LaAuGa in P6̄m2 | DFT-r2SCAN | electrons per atom (filled shells, La 5d) 2.1 | band centre from the Fermi level (filled shells, La 5d) -2.62 eV | electrons per atom (filled shells, La 4f) 0.2 | band centre from the Fermi level (filled shells, La 4f) -1.76 eV | electrons per atom (filled shells, Au 5d) 9.5 | band centre from the Fermi level (filled shells, Au 5d) -4.98 eV
C₁₈H₂₈CuF₂N₄O₆ in P1̄ | r²SCAN+rVV10 | electrons per atom (filled shells, N 2p) 4.1 | band centre from the valence band top (filled shells, N 2p) -6.12 eV | electrons per atom (filled shells, H 1s) 0.6 | band centre from the valence band top (filled shells, H 1s) -6.93 eV | electrons per atom (filled shells, Cu 3d) 9.3 | band centre from the valence band top (filled shells, Cu 3d) -2.13 eV
La3Pt2In3 in P-62m | DFT-r2SCAN | electrons per atom (filled shells, La 5d) 2.1 | band centre from the Fermi level (filled shells, La 5d) -2.48 eV | electrons per atom (filled shells, La 4f) 0.2 | band centre from the Fermi level (filled shells, La 4f) -1.87 eV | electrons per atom (filled shells, Pt 5d) 8.9 | band centre from the Fermi level (filled shells, Pt 5d) -3.24 eV
C₆H₁₂FeN₈O₈ in P1̄ | r²SCAN+rVV10 | electrons per atom (filled shells, N 2p) 2.9 | band centre from the valence band top (filled shells, N 2p) -6.00 eV | electrons per atom (filled shells, H 1s) 0.4 | band centre from the valence band top (filled shells, H 1s) -7.97 eV
Sr2Ag3In in Cm | DFT-r2SCAN | electrons per atom (filled shells, Ag 4d) 9.9 | band centre from the Fermi level (filled shells, Ag 4d) -4.86 eV | electrons per atom (filled shells, In 5s) 1.6 | band centre from the Fermi level (filled shells, In 5s) -5.47 eV | electrons per atom (filled shells, In 5p) 3.0 | band centre from the Fermi level (filled shells, In 5p) -1.71 eV
ZrVAs in Pnma | DFT-r2SCAN | electrons per atom (filled shells, As 4p) 3.7 | band centre from the Fermi level (filled shells, As 4p) -4.61 eV
Ba₂Sr₄Bi₃O₂ in I4/mmm | r²SCAN+rVV10 | electrons per atom (filled shells, O 2p) 5.4 | band centre from the Fermi level (filled shells, O 2p) -2.28 eV
CaLaY₁₄ in Amm2 | DFT-r2SCAN | electrons per atom (filled shells, La 5d) 2.7 | band centre from the Fermi level (filled shells, La 5d) -1.03 eV | electrons per atom (filled shells, La 4f) 0.1 | band centre from the Fermi level (filled shells, La 4f) -0.55 eV | electrons per atom (filled shells, Y 4d) 2.0 | band centre from the Fermi level (filled shells, Y 4d) -0.93 eV
YPdPtZn in R3m | DFT-r2SCAN | electrons per atom (filled shells, Y 4d) 2.0 | band centre from the Fermi level (filled shells, Y 4d) -2.77 eV | electrons per atom (filled shells, Pd 4d) 9.4 | band centre from the Fermi level (filled shells, Pd 4d) -3.12 eV | electrons per atom (filled shells, Pt 5d) 9.2 | band centre from the Fermi level (filled shells, Pt 5d) -3.30 eV
AgCuTiS₃ in P2₁/m | DFT-r2SCAN | electrons per atom (filled shells, Ag 4d) 9.8 | band centre from the valence band top (filled shells, Ag 4d) -3.85 eV | electrons per atom (filled shells, Cu 3d) 9.6 | band centre from the valence band top (filled shells, Cu 3d) -2.85 eV | electrons per atom (filled shells, Ti 3d) 2.6 | band centre from the valence band top (filled shells, Ti 3d) -3.35 eV
SrMg4In in Pmma | DFT-r2SCAN | electrons per atom (filled shells, In 5s) 1.7 | band centre from the Fermi level (filled shells, In 5s) -5.92 eV | electrons per atom (filled shells, In 5p) 4.0 | band centre from the Fermi level (filled shells, In 5p) -2.26 eV
La₂Ir₄GeSb₃ in P4̄m2 | DFT-r2SCAN | electrons per atom (filled shells, Ge 4s) 1.4 | band centre from the Fermi level (filled shells, Ge 4s) -9.06 eV | electrons per atom (filled shells, Ge 4p) 2.7 | band centre from the Fermi level (filled shells, Ge 4p) -3.66 eV | electrons per atom (filled shells, Sb 5s) 1.5 | band centre from the Fermi level (filled shells, Sb 5s) -10.65 eV
La₄YBi₅ in I4/m | r²SCAN+rVV10 | electrons per atom (filled shells, La 5d) 1.9 | electrons per atom (filled shells, La 4f) 0.2 | band centre from the Fermi level (filled shells, La 4f) -1.20 eV | electrons per atom (filled shells, Y 4d) 1.8 | electrons per atom (filled shells, Bi 6s) 1.6 | band centre from the Fermi level (filled shells, Bi 6s) -10.32 eV
Ca₂MgCu₃ in P6₃/mmc | DFT-r2SCAN | electrons per atom (filled shells, Cu 3d) 9.8 | band centre from the Fermi level (filled shells, Cu 3d) -2.92 eV
CoPtGe in P2₁/m | DFT-r2SCAN | electrons per atom (filled shells, Ge 4p) 2.9 | band centre from the Fermi level (filled shells, Ge 4p) -4.63 eV
SrNiRuAs₂ in I4̄m2 | DFT-r2SCAN | electrons per atom (filled shells, As 4p) 3.9 | band centre from the Fermi level (filled shells, As 4p) -4.21 eV